Simulation summary

## Ba4SeTe3 in Pmmm
GGA-PBEsol results
V/N: 40.2 Å³/atom